Computed values

Q: What does RPBE ΔSCF on r²SCAN+rVV10 geometries give for a C atom (bonded to H and 2 C, and to Co of the surface; one of 2 alike) of intact adsorbed pyrrole on bare Co(0001) (coverage 1.19 per nm²) (remark: not checked against measurements)?
A: The core-level C 1s binding-energy shift (relative to C bonded to H and 2 C in gaseous pyrrole, after adding the adsorbate-free surface's work function) is -0.59 eV.

Q: What does optB88-vdW//r²SCAN+rVV10 give for the reaction [C4H9S]* + Ru(tmm)(CO)3 → [C4H9S]Ru(tmm)(CO)2* + CO (Ru(tmm)(CO)3 = tricarbonyl(trimethylenemethane)ruthenium) at a full inhibitor layer of diethyl sulfide (bound by Et2S → C4H9S* + ½ H2; 2.7 per nm²) on clean (111) surface of copper (slab cell with a surface area of 1.48 nm²) (remark: not checked against measurements; an unconfirmed saddle)?
A: The transition-state energy (relative to the separated reactants) is 1.08 eV and the activation barrier (from the adsorbed state) is 1.58 eV.

Task: estimate the LDA result for Sr-site-substituted SrTiO₃ in the perovskite structure (5 Ca per 8 f.u.) (single SQS cell, stress σ = 0, SG Pm, pseudocubic setting with a ≤ b ≤ c) (remark: not checked against measurements).
Answer: lattice constant a 3.797 Å, lattice constant b 3.805 Å, lattice constant c 3.810 Å and volume per formula unit 55.03 Å³

Task: estimate the scalar-relativistic r²SCAN result for a pair of neutral Re and Au atoms in vacuum (energetically most favorable electronic state identified).
Answer: highest occupied orbital energy (1.6 Å apart) -4.03 eV, highest occupied orbital energy (1.8 Å apart) -4.02 eV, highest occupied orbital energy (2 Å apart) -4.01 eV, highest occupied orbital energy (2.2 Å apart) -4.43 eV and highest occupied orbital energy (2.4 Å apart) -4.71 eV

Q: What does r²SCAN+rVV10 give for single Mo atom on free-standing monolayer 1H-WS₂ with one S of the top layer substituted by O (binding site reached from above, in-plane periodic sheet, 81 atoms per cell excluding the adatom)?
A: The highest filled level relative to the vacuum (on the atom's side) is -4.83 eV and the lowest empty level relative to the vacuum (on the atom's side) is -3.78 eV.

Task: estimate the PBEsol result for the Ga(Ni) defect in MnP-type nickel monosilicide (remark: not checked against measurements).
Answer: lowest principal value of the elastic dipole (positive if it expands the crystal) 5.7 eV, middle principal value of the elastic dipole (positive if it expands the crystal) 9.7 eV and highest principal value of the elastic dipole (positive if it expands the crystal) 11.9 eV

Q: What does HSE06 give for substitutional N on the O site in amorphous In-Zn-O (In:Zn = 5:1) (mean of the values at the individual sites) (remark: a learned potential made the glass; not checked against measurements, and a related check on crystals missed; a single hole may be bound too weakly)?
A: The transition level below conduction band (+1/0) is 0.09 eV, the transition level below conduction band (0/-1) is 0.18 eV, the transition level above valence band (+1/0) is 1.80 eV and the transition level above valence band (0/-1) is 1.70 eV.

Q: What does r²SCAN+rVV10 give for one CO2 molecule in H-containing amorphous SiBCN (8 at.% H, simulated as Si₂₈B₂₄N₅₄C₈H₁₀) (at rest in the lowest-energy site of one cell, centered 2.78 Å from the nearest atom of the pristine glass, shortest contact O–H 2.21 Å) (remark: the glass is a bond-switching model; for the intact gas, which may also react with the glass)?
A: The harmonic wavenumber of the guest with the glass held still (highest mode) is 2400 cm-1, the harmonic wavenumber of the guest with the glass held still (2nd highest mode) is 1350 cm-1, the harmonic wavenumber of the guest with the glass held still (3rd highest mode) is 620 cm-1, the harmonic wavenumber of the guest with the glass held still (4th highest mode) is 600 cm-1, the harmonic wavenumber of the guest with the glass held still (5th highest mode) is 160 cm-1 and the harmonic wavenumber of the guest with the glass held still (6th highest mode) is 150 cm-1.

Task: estimate the HSE06 result for wurtzite ZnO with 4.17% Ca on the cation sublattice (fully relaxed Zn₄₆Ca₂O₄₈ supercell, one special quasi-random structure) (remark: not checked against measurements).
Answer: longitudinal sound speed along c at open circuit 6.36 km/s

Task: estimate the r²SCAN+rVV10 result for the reaction O-AlMe2* + H2O → O-AlMe(OH)* + CH4 (co-reactant's ligand exchange; following O-H* + AlMe3 → O-AlMe2* + CH4; the grafted Al is bonded to one O and one OH of the surface) on amorphous InGaZnO₄ with an areal OH density of 6.9 groups/nm² (lateral cell area of 1.16 nm²) (remark: not checked against measurements; one patch of a glass that a learned potential made; other bonds change too).
Answer: reaction energy (from the separated reactants to the separated products) -0.91 eV, reaction energy (from the separated reactants to the adsorbed products, before desorption) -1.08 eV and desorption energy of the gaseous product 0.17 eV

Task: estimate the ωB97M-V//PBE0-D3(BJ) result for the gas-phase reaction In(vinyl)Cl2 → InCl2 + vinyl (remark: not checked against measurements).
Answer: bond dissociation enthalpy at 298 K 294.1 kJ/mol, Gibbs energy of reaction at 298 K and 1 bar 243 kJ/mol, Gibbs energy of reaction at 500 K and 1 bar 207 kJ/mol and Gibbs energy of reaction at 700 K and 1 bar 172 kJ/mol

Task: estimate the ωB97X-D3(BJ) result for the product complex of the gas-phase reaction CoCp(CO)2 + SiCl(OSiH3)3 → CoCl(CO)2 + Si(OSiH3)3(cyclo[CHCHCHCHCH]) (singlet; second reactant: a molecular model of a chloride; surface modeled: silica).
Answer: entropy at 298 K and 1 bar relative to the separated reactants -230.1 J/(mol K) and total Hirshfeld charge on the first reactant's atoms 0.32 e

Q: What does r²SCAN-D4//PBE0-D3(BJ) give for the gas-phase reaction Zr(NHEt)(NMe2)3 → Zr(NH2)(NMe2)3 + C2H4 (remark: not checked against measurements)?
A: The activation enthalpy at 298 K (one step) is 258.1 kJ/mol.

Task: estimate the r²SCAN on HSE06 geometries result for Cu on Zn's site next to a vacancy of Zn in wurtzite ZnO (space group P63mc) (charge 0, spin 3/2, about C1 symmetry, nucleus: Cu with 4 O at 1.82 to 1.94 Å, part of the defect and with the most spin) (remark: not checked against measurements; another electronic state than HSE06's; sensitive to the k-mesh; rough, as it's sensitive to the k-mesh).
Answer: quadrupole coupling eQVzz/h of ⁶³Cu 32.1 MHz

Task: estimate the r²SCAN+rVV10 on rescaled rev-vdW-DF2 geometries result for a single chlorine atom substituted into the ruthenium lattice 4.4 Å beneath the (101̄1) face (remark: the same calculation in rev-vdW-DF2 missed its lab check on pure metals).
Answer: substitution energy (Cl taken from gaseous HCl minus ½ H2, Ru returned to solid Ru) 4.59 eV

Q: What does rev-vdW-DF2 give for the band of the C-H stretch of CH2 bonded to C and N (the 3rd highest in wavenumber of 3 such; one mode per cell) at the reacting site after the step Hf(NEtMe)4 → Hf(NEtMe)3* + NEtMe* on bare β-Si3N4(0001) (1.5 nm² cell) (remark: the product may have lower forms)?
A: The mean length of the stretching bonds is 1.120 Å.

Task: estimate the optB88-vdW//rev-vdW-DF2 result for the reaction CH3C(CH)OH* → CH3C(C)OH* + H* on Rh(111) (remark: not checked against measurements).
Answer: reaction energy (each species adsorbed separately) -0.47 eV

Q: What does HSE06 + Boltzmann transport with a constant relaxation time give for YCoIn₅ (space group #123) (r2SCAN lattice parameters and atomic positions) (remark: the same calculation in r2SCAN missed its lab check on Hall coefficients for a constant mean free path)?
A: The ordinary weak-field Hall coefficient at 295 K (negative if electron-like) (field along a) is 1.79 ×10⁻¹⁰ m³/C, the ordinary weak-field Hall coefficient at 295 K (negative if electron-like) (field along c) is -3.72 ×10⁻¹⁰ m³/C and the ordinary weak-field Hall coefficient at 295 K (negative if electron-like) (averaged over directions) is -0.047 ×10⁻¹⁰ m³/C.

Task: estimate the HSE06 on r²SCAN+rVV10 geometries result for Al- and Ta-codoped o-HfO₂ (Pca2₁), Al at 3.12% and Ta at 3.12% of the cation sublattice (stress-free boundary conditions, one quasirandom Hf₃₀AlTaO₆₄ simulation cell, whole-cell polarization switching that swaps polar and spacer layers).
Answer: calculated band gap (at the transition state) 5.79 eV

Task: estimate the B2GP-PLYP-D3(BJ)//ωB97X-D3(BJ) result for dissociative ionization of gaseous Cu(O₂CH) by electron impact yielding Cu⁺ + O₂CH + 2 e⁻ (remark: not checked against measurements).
Answer: thermochemical threshold energy at 0 K 11.53 eV

Q: What does HISS + transition-state theory with r²SCAN prefactors give for an O vacancy in amorphous In-Ga-Zn oxide (In:Ga:Zn = 3:1:1) (168-atom sample no. 6) (remark: a learned potential made the glass; not checked against measurements)?
A: The activation energy of the defect's diffusivity (charge +2, 100 to 400 °C) is 1.93 eV and the log10 of the diffusivity's Arrhenius prefactor in cm²/s (charge +2, 100 to 400 °C) is -0.1.

Q: What does RPBE//rev-vdW-DF2 give for a (201) slab of titanium monosilicide (TiSi) (space group #62) (outer planes as cut: Ti/Ti/TiSi/Si at depths of 0.0/0.1/0.7/1.3 Å, axes: 6.5 × 3.6 × 5.0 Å) (remark: not checked against measurements)?
A: The work function is 3.25 eV.

Task: estimate the PBEsol result for the band of the antisymmetric Si-H stretch of SiH2 bonded to Cl and Ge (one mode per cell) at the reacting site after the step SiH2Cl2(g) → SiH2Cl* + Cl* (at the two atoms of one dimer (bare Si and bare Ge)) on Si(001)-2×1 with adsorbed H on all spectator sites (A_cell = 2.4 nm²) (remark: the product may have lower forms).
Answer: harmonic wavenumber 2146 cm-1

Q: What does r²SCAN give for an isolated 1.12 nm thick (101̄0) slab of molybdenum phosphide (MoP) (space group #187) (asymmetric slab of 8 atomic layers, ordered H adlayer (9.7 atoms/nm²) on the P-terminated top surface)?
A: The density of states at the Fermi level (per atom of the conductor) is 0.526 states/(eV atom).

Task: estimate the transition-state theory with Eckart tunneling on PBE0-D3(BJ)//ωB97X-D3(BJ) result for the gas-phase abstraction Ni(tmeda)Cl2 + H → Ni(CH3N(CH2)CH2CH2N(CH3)CH3)Cl2 + H2 (tmeda: tetramethylethylenediamine) (remark: not checked against measurements; spin-contaminated).
Answer: log10 of the rate constant in cm³ molecule⁻¹ s⁻¹ (100 °C, high-pressure limit) -16.9, log10 of the rate constant in cm³ molecule⁻¹ s⁻¹ (200 °C, high-pressure limit) -15.9, log10 of the rate constant in cm³ molecule⁻¹ s⁻¹ (300 °C, high-pressure limit) -15.2 and log10 of the rate constant in cm³ molecule⁻¹ s⁻¹ (400 °C, high-pressure limit) -14.7

Q: What does ωB97X-D3(BJ) (ωB97X-V for some structures) give for the gas-phase oxidative addition Ru(PhEt) + NH3 → RuH(PhEt)(NH2) (PhEt: ethylbenzene)?
A: The activation entropy at 298 K and 1 bar (from separated reactants, triplet path) is -137.2 J/(mol K) and the zero-point contribution to the activation enthalpy (from separated reactants, triplet path) is -5.7 kJ/mol.

Q: What does HSE06 give for silicon ad-atom on a free-standing single sheet of hexagonal BN (remark: such sites, shapes and spins missed their lab check)?
A: The net spin moment (charge +2) is 0.0 μB, the distance from the Si atom to its nearest neighbour, N (charge +2) is 2.09 Å, the Bader charge of the Si atom (charge +2) is 1.52 e, the net spin moment (charge +1) is 1 μB, the distance from the Si atom to its nearest neighbour, N (charge +1) is 2.17 Å and the Bader charge of the Si atom (charge +1) is 0.81 e.

Task: estimate the r²SCAN+rVV10 result for a capacitor at V = 0 (film: wurtzite AlN (0001), both electrodes: VN (111) with V termination) (8 cation planes thick, rock-salt VN strained to fit the film, abrupt single-domain model, at the interface that the polarization points away from) (remark: not checked against measurements; the electrode is strained by up to 5.6%; an electrode reconstructed).
Answer: areal density of contacts from the film's N to the electrode's V 24.0 per nm², shortest length of contacts from the film's N to the electrode's V 2.05 Å, mean length of contacts from the film's N to the electrode's V 2.28 Å, areal density of contacts from the film's Al to the electrode's V 29.2 per nm², shortest length of contacts from the film's Al to the electrode's V 2.62 Å and mean length of contacts from the film's Al to the electrode's V 2.91 Å

Task: estimate the RPBE ΔSCF on r²SCAN+rVV10 geometries result for a Cl atom (bonded to Si; one of 2 alike) of intact adsorbed Si2Cl6 on clean RuAl(110) (surface coverage 1.00 nm⁻²) (remark: its lab check passed, but had no case like this; at best metastable, as a reacted form is lower; a charge-transfer final state, so the main line may lie higher).
Answer: core-level Cl 2p3/2 binding energy (from the Fermi level, calibrated to one measured line) 200.42 eV

Q: What does LAK on r²SCAN geometries give for an In atom (neighbours O at 2.05, 2.09, 2.12, 2.21 and 2.36 Å; nearest metal Ga at 3.34 Å; 2.26 Å from the defect) at an O vacancy (charge +1; the missing O was bonded to 3 In; nearest metals In at 1.9 Å, In at 2.2 Å, In at 2.3 Å, Ga at 3.0 Å and Zn at 3.1 Å) in amorphous indium gallium zinc oxide with an atomic ratio of In:Ga:Zn = 4:2:3 (remark: not checked against measurements; a learned potential made the glass; it may ionize in a larger cell; the isotropic part lacks core polarization; this form is never the stable one in HSE06)?
A: The isotropic ¹¹⁵In hyperfine coupling is 245 MHz, the principal ¹¹⁵In hyperfine value (smallest in size) is 229 MHz, the principal ¹¹⁵In hyperfine value (middle in size) is 232 MHz and the principal ¹¹⁵In hyperfine value (largest in size) is 275 MHz.

Q: What does PBEsol give for polar orthorhombic HfO₂ containing Zr on 25% of the cation sites in a planar arrangement, adjacent cation planes normal to the a axis being filled in turn (relaxed lattice, Hf₂₄Zr₈O₆₄ simulation cell)?
A: The mean static permittivity (at fixed strain) is 23.2, the static permittivity along the long axis a (at fixed strain) is 20.5, the static permittivity along b (at fixed strain) is 25.7 and the static permittivity along the polar axis c (at fixed strain) is 23.4.

Task: estimate the ωB97M-V//r²SCAN+rVV10 result for the reaction O-[C5H13O2Si]* + Hf(NMe2)4 → O-Hf(NMe2)3* + [C5H13O2Si]NMe2 (Hf(NMe2)4 = tetrakis(dimethylamido)hafnium) at a full inhibitor layer of trimethoxy(propyl)silane (bound by Si(nPr)(OMe)3 + H* → SiC5H13O2* + CH4O; 2.8 per nm²), less one molecule per cell, on a-SiO₂ slab with 4.1 surface OH per nm² (slab cell with a surface area of 1.45 nm²) (remark: not checked against measurements; one patch of a glass that a learned potential made; the slab has a lower form).
Answer: reaction energy (from the separated reactants to the adsorbed products) -0.49 eV and reaction energy (from the separated reactants to the separated products) -0.62 eV